{"compound": "thermal ALD of MoSi2 on Si-terminated hexagonal MoSi2(10-11) from Mo(PF3)6, then SiH4", "system": "doses: 10 Pa for 2 s then 100 Pa for 10 s, with 5 s purges", "method": "a mean-field microkinetic model on rev-vdW-DF2 (worse than guessing on published processes)", "remark": "this model missed its lab check; no growth of MoSi2; that may be false, as this functional puts deposition too far uphill", "net Mo growth per cycle (400 °C) [atoms/nm²]": 0.00, "net Si growth per cycle (400 °C) [atoms/nm²]": 0.00}